Task: estimate the HSE06 result for neutral W_{Te} (site 2 of 2) in W2MoSe2Te4 (P-6m2) (periodic cell with 36 atoms).
Answer: computed electronic gap between occupied and empty levels 0.000 eV

Task: estimate the HSE06 result for ScTiNi2 (P4/mmm).
Answer: electronic DOS in a window of about ±0.2 eV centered on the Fermi energy 0.607 states/eV per atom and avg. Fermi velocity vF 4.707 10⁵ m/s

Q: What does PBEsol give for Mg2Y2Pd8SnPb3 (Cm)?
A: The formation energy is -0.63 eV per atom.

Task: estimate the r²SCAN result for a (111) slab of Ca-Rh compound Ca8Rh (Fm-3m) (thickness t = 19.1 Å).
Answer: E_surf 0.42 J/m²